compound & space group & system & method & remark & result \\
\hline
Cl2 Mg1 & - & 2D slab, parallel-stacked bilayer, Cl on top of Mg & HSEsol & - & theoretical lowest direct bandgap 7.228 eV \\
Ga2TeSe & - & sheet & LDA & doubtful & E$_{vac}$ − E$_{VBM}$ 5.48 eV \\
GeSb2Se4 & - & sheet, two layers, parallel, Se over Ge & LDA & doubtful & work function φ 5.83 eV \\
LaScNb2O8 & Cm & - & SevenNet-l3i5 (machine-learned potential) & - & isotropic shear modulus μ (Hill approximation) 43.81 GPa; Young's modulus (Voigt–Reuss–Hill average) 111.0 GPa; highest Γ-point phonon frequency of the simulation cell 883.5 cm⁻¹; Poisson's ratio ν$_H$ in the Hill approximation 0.267; longitudinal acoustic velocity (polycrystalline average) 5.316 km s⁻¹; transverse sound velocity v$_t$ of the polycrystalline aggregate 2.997 km s⁻¹ \\
InAlO3 & P63/mmc & - & MACE-MPA-0+D3(BJ) (machine-learned potential) & - & atomic volume 11.0 Å³/atom \\
C1 Hf1 N1 Nb1 & #160 & m/n superlattice, m = 4, n = 4 & r²SCAN & - & D(E) averaged from about 0.4 eV below to about 0.4 eV above E$_F$ 0.313 states/eV per atom \\
Ce1 Cu2 La1 Sn2 & #187 & m/n superlattice, m = 2, n = 2 & PBEsol & - & magnetic moment per atom 0.12 μB/atom \\
Fe1 I2 & - & 2D slab & PBE & - & D(E) averaged from about 0.2 eV below to about 0.2 eV above E$_F$ 1.302 states/eV per atom; spin polarization near E$_F$ -99.99 %; largest on-site spin moment 3.287 μB \\
ordered Hf$_{0.5}$Ti$_{0.5}$C & #187 & - & RPBE & - & D(E) averaged from about 0.4 eV below to about 0.4 eV above E$_F$ 0.149 states/eV per atom \\
Bi2SeTe2 & - & sheet, two layers, parallel, Te over Se & vdW-DF-cx & - & E$_{vac}$ − E$_{VBM}$ 5.14 eV \\
Co2 Ge3 Ni2 Si1 & #1 & m/n superlattice, m = 2, n = 2 & PET-OMat-S (machine-learned potential) & - & isotropic shear modulus μ (Hill approximation) 63.94 GPa; Young's modulus (Voigt–Reuss–Hill average) 168.3 GPa \\
Cr1 Mo1 & #67 & m/n superlattice, m = 2, n = 2 & PBEsol & - & mass density 9.185 g/cm^3; nearest-neighbor distance averaged over all atoms 2.476 Å; a-axis length 3.006 Å; unit-cell parameter b 4.272 Å; lattice constant c 8.331 Å; average distance from Cr to its 8 nearest neighbors 2.544 Å \\
Se2 Ti1 & - & 2D slab & r²SCAN & doubtful: it includes the strain energy of another functional's geometry & formation energy -1.28 eV atom⁻¹ \\
Al1 Ga1 S3 & #9 & - & PET-OMat-S (machine-learned potential) & - & formation energy -0.86 eV atom⁻¹ \\
ThNCl & P4/nmm & - & r²SCAN & - & atomic volume 19.5 Å³/atom \\
Co2NiPtGe2Si2 & Pmm2 & 1 + 1 superlattice & PW91 & - & magnetic moment per atom 0.06 μB/atom \\